Calculated properties

## Ir3Ge5 in P21/c
hybrid DFT (HSE06) results
calculated band gap: 0.8 eV